Calculated properties

compound  symmetry  case  functional  remark  result
In-Ga-Zn oxide (amorphous, 5:1:3 metal atomic ratio)  -  Zn atom (bonded to 4 O at 1.90 to 2.01 Å), defect-free, quenched sample 2  HSE06 on r2SCAN geometries  such values missed their lab check; a learned potential made the glass  zinc-67 quadrupolar coupling C_Q 17.2 MHz
CoAl  Pm-3m  unsupported 3.99-nm-thick nanosheet with (110) faces, made, 20 atomic layers  PBEsol  -  relaxed interlayer distance between layers 1 and 2 from the top 2.012 Å; relaxed interlayer distance between layers 2 and 3 from the top 1.992 Å; relaxed interlayer distance between layers 3 and 4 from the top 1.996 Å
an isolated pair of neutral Sr and I atoms  -  lowest electronic state found, relative to the separate atoms  scalar-relativistic CCSD(T)  not checked against measurements  pair potential V(r) at r = 1.5 Å 46.26 eV; pair potential V(r) at r = 1.6 Å 33.00 eV; pair potential V(r) at r = 1.8 Å 16.24 eV; pair potential V(r) at r = 2 Å 6.883 eV; pair potential V(r) at r = 2.2 Å 1.759 eV; pair potential V(r) at r = 2.4 Å -0.958 eV
gas-phase dissociation C2H2⁺ → CH⁺ + CH  -  parent molecule: acetylene  ωB97M-V//ωB97X-D3(BJ)  not checked against measurements  energy change on dissociation at 0 K 9.32 eV